amorphous SiO2 with 4.1 OH per nm², C atom (in a molecule with no bond to the surface; bonded to 3 H and C; one of 4 alike) of intact adsorbed SiH2(NEt2)2, coverage 0.69 per nm² by r²SCAN on r²SCAN+rVV10 geometries (remark: one small patch, and a learned potential made the glass; the surface is metastable, as it has a lower form) → Bader charge on C in the ground state 0.01 e, atoms-in-molecules (AIM) charge on C with the core vacancy present and its charge counted -1.10 e, adsorbate Bader electron gain in the core-hole state (overstates charge transfer) 0.05, range (max − min) of C 1s shifts over like atoms in the initial-state approximation 0.51 eV
pristine ruthenium (0001) substrate, C atom (bonded to 3 H, and to 3 Ru of the surface) of intact adsorbed CH3, at a coverage of 0.99/nm² by r²SCAN on r²SCAN+rVV10 geometries → Bader charge on C in the ground state -0.40 e, atoms-in-molecules (AIM) charge on C with the core vacancy present and its charge counted -1.20 e, adsorbate Bader electron gain in the core-hole state (overstates charge transfer) 0.67
hydroxylated (-111) face of monoclinic-phase HfO2 bearing 2.3 terminal and 2.3 bridging OH groups per square nanometer, C atom (in C5H13O2Si; bonded to 3 H and O; one of 2 alike) of the adsorbed product of the step O-H* + Si(nPr)(OMe)3 → O-Si(nPr)(OMe)2* + MeOH, at a coverage of 0.76/nm² by r²SCAN on r²SCAN+rVV10 geometries (remark: the product may have lower forms) → Bader charge on C in the ground state 0.43 e, atoms-in-molecules (AIM) charge on C with the core vacancy present and its charge counted -0.59 e, adsorbate Bader electron gain in the core-hole state (overstates charge transfer) 0.15, range (max − min) of C 1s shifts over like atoms in the initial-state approximation 0.25 eV